NiMoSi2 [Cm]; r2SCAN; mean distance between the molybdenum site and the 13 closest atoms 2.683 angstrom